Simulation summary

crystal	symmetry	system	method	remark	E_form [eV]
Al2Ga3N6Sc	P-4m2	neutral missing N atom (site 2 of 3), 48 atoms per supercell, pure elements as reference	r2SCAN+rVV10	-	5.1
KPO2H2	C2/c	neutral H vacancy, 24-atom cell, from the pure elements	HSE06	-	1.5
As6Ga7Sb	I-4m2	neutral missing As atom (site 3 of 3), 28 atoms per supercell, pure elements as reference	HSE06	doubtful: it includes the strain energy of another functional's geometry	3.3
ZrTiTe4	P2/m	neutral Te-on-Ti antisite, 24-atom cell, from the pure elements	rVV10	-	2.8
As2La6P3Se	P-1	neutral interstitial H atom, 36 atoms per supercell, pure elements as reference	optB88-vdW	doubtful: it includes the strain energy of another functional's geometry	0.3
Ge4SeSn2Te5	P1	neutral missing Te atom (site 3 of 5), 24 atoms per supercell, pure elements as reference	PBEsol	-	1.8
Ir5Rh3	Cmmm	neutral Ir vacancy (site 3 of 3), 32-atom cell, Ir-rich	HSE06	doubtful: it includes the strain energy of another functional's geometry	1.9
Cd3S4Se2Zn3	P-4m2	neutral missing S atom (site 2 of 2), 24 atoms per supercell, pure elements as reference	r2SCAN	-	3.1
Ni9SbSn2	I4/mmm	neutral missing Sn atom, 48 atoms per supercell, pure elements as reference	r2SCAN	-	2.9
CaCu3S3	R-3	neutral missing S atom, 28 atoms per supercell, pure elements as reference	r2SCAN	-	2.0
Cu2PdSn	Pmn21	neutral Pd antisite on the Cu site (site 2 of 2), 32 atoms per supercell, pure elements as reference	r2SCAN	-	-0.7
TaTe8Zr3	R-3m	neutral missing Te atom (next to 3 Zr), 24 atoms per supercell, pure elements as reference	r2SCAN+D3(BJ)	-	3.3
BrPoSc	Pmmn	neutral missing Br atom, 24 atoms per supercell, pure elements as reference	optB88-vdW	doubtful: it includes the strain energy of another functional's geometry	3.7
AlNTi2	R3m	neutral missing Ti atom (site 1 of 2), 28 atoms per supercell, pure elements as reference	LDA	doubtful: it includes the strain energy of another functional's geometry	4.1
Na2NbS4V	P-6m2	neutral missing S atom (3-fold site), 32 atoms per supercell, pure elements as reference	r2SCAN	doubtful: the reference from which the result counts may be unsound	2.4
HfMgO7Ti2	C2	neutral Hf antisite on the Ti site, 33 atoms per supercell, pure elements as reference	PBEsol	-	-0.4
Cs4Fe2O5	C2/c	neutral missing Cs atom (6-fold site), 44 atoms per supercell, pure elements as reference	MS-PBEl	not the ground state; doubtful: it includes the strain energy of another functional's geometry	1.9
GaInSe3TeZn	P1	neutral In interstitial, 35 atoms per supercell, pure elements as reference	HSE06	doubtful: it includes the strain energy of another functional's geometry	2.5
Al5GaN8Sc2	Cm	neutral missing Al atom (site 4 of 4), 64 atoms per supercell, pure elements as reference	PBEsol	-	9.1
GaMg14Zn	P-6m2	neutral Zn antisite on the Mg site (next to 1 Ga, 10 Mg and 1 Zn), 48 atoms per supercell, pure elements as reference	HSE06	doubtful: it includes the strain energy of another functional's geometry	0.0
Ge2RuW	Fm-3m	neutral W antisite on the Ru site, 32 atoms per supercell, pure elements as reference	WC	doubtful: it includes the strain energy of another functional's geometry	0.3
F6VZr	I4/mmm	neutral missing Zr atom, 32 atoms per supercell, pure elements as reference	PBEsol	doubtful	6.8
Ag3F7Ti	R3m	neutral interstitial Ar atom, 33 atoms per supercell, pure elements as reference	PBEsol	-	1.2
Ba2FeTaO6	P4/mmm	neutral O vacancy (next to 2 Fe), 30-atom cell, from the pure elements	PBEsol	not the ground state	3.6